Calculated properties

1. ThRh3C (space group Pm-3m): r²SCAN calculated E_gap 0.0 eV
2. KHfTe2 (space group #166), without spin polarization: r²SCAN+rVV10 calculated E_gap 0.0 eV
3. Bi2Sb2S3 (space group #166): HSE06+D3 (remark: without spin-orbit coupling) calculated E_gap 0.0 eV
4. AgInSnSe4 (space group #82): HSE06 with spin-orbit coupling calculated E_gap 1.4 eV [experiment: AgInSnSe4 (tetragonal): band gap = 0.94 eV]
5. Li2SiS3 (space group #36), start: r²SCAN: GW (G0W0 from r²SCAN) calculated E_gap 5.1 eV
6. Hg3SeS2 (space group #44): HSE06 calculated E_gap 0.1 eV
7. K2AgNbS4 (space group #70): DD-r²SCANH with spin-orbit coupling calculated E_gap 4.0 eV
8. Sr5Cu2O8 (space group #139): r²SCAN+U calculated E_gap 0.7 eV
9. ZnHPO4·H2O (space group #2): HSE06 calculated E_gap 6.4 eV
10. LaMnSi2 (space group Cmcm): r²SCAN calculated E_gap 0.0 eV
11. Ca2(CN2)F2 (space group #164): HSE06+D3 calculated E_gap 5.4 eV
12. CdAl4As4S (space group #1): HSE06 calculated E_gap 2.5 eV
13. GaPSe2S2 (space group P222): an optimally tuned hybrid with spin-orbit coupling calculated E_gap 3.6 eV
14. ullmannite-type BiIrSe, start: r²SCAN: GW (G0W0 from r²SCAN) calculated E_gap 1.1 eV
15. SrDy2O4 (space group #62): HSE06 (remark: 4f levels left out) calculated E_gap 5.2 eV
16. quaternary Heusler VFeCoAl (space group F-43m): r²SCAN calculated E_gap 0.0 eV
17. WRh5 (space group #65): r²SCAN calculated E_gap 0.0 eV
18. Mn5Fe3 (space group #65): r²SCAN calculated E_gap 0.0 eV
19. CsAgZrTe3 (space group #11): HSE06 calculated E_gap 0.7 eV
20. Sr2Sn (space group #62): evGW0 calculated E_gap 0.8 eV
21. VMoAs2 (space group Pmc21): r²SCAN calculated E_gap 0.0 eV
22. CaZrN2 (space group #166): an optimally tuned hybrid with spin-orbit coupling calculated E_gap 1.2 eV
23. CdInSbTe (space group #160): HSEsol calculated E_gap 0.8 eV
24. SiTe (space group #166): optB86b-vdW calculated E_gap 0.0 eV [experiment: SiTe (amorphous): optical gap = 1.24 eV (mobility edge to mobility edge transition, pump-probe reflectivity)]